First-principles data

crystal & symmetry & method & remark & result \\
\hline
WFe$_5$Al$_2$ & #166 & revTPSS & the magnetic order is undecided & highest magnetic moment on any atom 2.67 μB; magnetisation μ$_{0M}$ 0.50 T; abs((N_↑ − N_↓)/(N_↑ + N_↓)) at E$_F$ 92 %; energy by which FM order is favored over the best competing order 5 meV per magnetic atom \\
VSi(BO$_3$)$_2$ & #148 & r²SCAN+U & - & highest magnetic moment on any atom 2.33 μB; magnetisation μ$_{0M}$ 0.00 T; energy by which FM order is favored over the best competing order -4 meV per magnetic atom \\
ZnMn4Fe3N8 & P-4m2 & r²SCAN & - & highest magnetic moment on any atom 3.19 μB; magnetisation μ$_{0M}$ 0.00 T; abs((N_↑ − N_↓)/(N_↑ + N_↓)) at E$_F$ 98 % \\
Ho5YN4 & P-3m1 & r²SCAN & 4f moments left out; the magnetic order is undecided & highest magnetic moment on any atom 0.43 μB; magnetisation μ$_{0M}$ 0.08 T; abs((N_↑ − N_↓)/(N_↑ + N_↓)) at E$_F$ 25 %; energy by which FM order is favored over the best competing order 0.0 meV per magnetic atom \\